Calculated properties

crystal  case  functional  remark  log10 of the rate constant of molecular desorption in s⁻¹ (150 °C)
clean (111) surface of copper  tricarbonyl(1,3-cyclohexadiene)ruthenium adsorbed on a full inhibitor layer of butanethiol (bound by BuSH → C4H9S* + ½ H2; 6.1 per nm²), less one molecule per cell,, 1.48 nm² surface unit cell  transition-state theory on r2SCAN+rVV10  not checked against measurements; with estimated vibrations  12.2
amorphous SiO2 with 4.1 OH/nm²  tricarbonyl(trimethylenemethane)ruthenium adsorbed on a full inhibitor layer of (dimethylamino)dimethyl(3,3,3-trifluoropropyl)silane (bound by SiMe2(C2H4CF3)(NMe2) + H* → SiC5H10F3* + C2H7N; 2.1 per nm²), 1.45 nm² surface unit cell  transition-state theory on HSE06-D3(BJ)//r2SCAN+rVV10  not checked against measurements; one patch of a glass that a learned potential made; the slab has a lower form; with estimated vibrations  12.1